DFT results

Formula & Space group & Method & Result \\
\hline
B-type Tb2O3 & - & r2SCAN & mean atoms-in-molecules (AIM) basin volume for Tb 13.9 Å3; mean atoms-in-molecules (AIM) basin volume for O 14.0 Å3 \\
Cu2MgAlS4 & No. 121 & r2SCAN & total magnetic moment per atom 0.1 Bohr magnetons per atom \\
Pa2PuS6 & C2/m & r2SCAN+rVV10 & Fermi-level DOS including spin-orbit effects 0.75 per eV per atom \\
NaCuZrTe3 & No. 62 & r2SCAN+rVV10 & tellurium 5p occupation number per atom 4.7; centre of gravity of the occupied Te 5p states with respect to the top of the valence band -2.89 eV \\
C11H12O2S2 & No. 4 & r2SCAN+rVV10 shifted to the HSE06 gap & refractive index n for 589 nm light polarised at 35° to the c axis 1.66; index of refraction along b at a wavelength of 589 nm 1.89; n(589 nm) at 46° from the a axis 2.14 \\
LaMg2SnGe & No. 107 & r2SCAN & small-sphere absorption in water over the 400–700 nm range 15 μm²/μm³; small-sphere absorption in water over the 700–1350 nm range 5.3 μm²/μm³ \\
MgCoP & P4/nmm & r2SCAN & shortest Co–P bond length 2.26 Å; shortest Mg–P bond length 2.64 Å \\
YPt3O6 & No. 65 & r2SCAN & mean net atomic charge of Y from Bader analysis 2.28 e; mean net atomic charge of Pt from Bader analysis 1.25 e; mean net atomic charge of O from Bader analysis -1.01 e \\
V4W5Mo & No. 12 & r2SCAN & ωp 5.95 eV; rms band velocity at the Fermi level 5.80 ×10⁵ m/s; ρλ 8.78 ×10⁻¹⁶ Ω m²; ωp,min 5.60 eV; plasma frequency along the direction where it is highest 6.29 eV; electrical resistivity times electron mean free path (ρ·λ) for transport along the best axis 7.95 ×10⁻¹⁶ Ω m² \\
CoSi & Pnma & r2SCAN & atomic volume 11 Å3/atom \\
ScHf3Ni4 & No. 6 & r2SCAN & calculated energy gap 0.0 eV \\
BaZn2Sn2 & No. 139 & r2SCAN & minimum Zn–Zn interatomic distance 2.49 Å; shortest Zn–Sn bond length 2.87 Å; shortest Ba–Zn bond length 3.54 Å \\